Calculated properties

DFT-r2SCAN gives CsTi2W5Si14N28 (Pm) a total magnetic moment per atom of 0.00 μB/atom. DFT-r2SCAN predicts that Sr3SbBr3 (Pm-3m) has a bulk elastic modulus of 28 GPa. DFT-r2SCAN gives TlCo2O4 (P2_1/m) (remark: the magnetic order is undecided) a maximum local magnetic moment of 0.35 μ_B, a saturation magnetization of 0.00 T, a Fermi-level spin polarization magnitude of 0.00 % and an energy by which FM order is favored over the best competing order of -1.4 meV per magnetic atom. DFT-r2SCAN gives Zr5Ir3C (P6_3/mcm) a formation enthalpy of -0.84 eV per atom.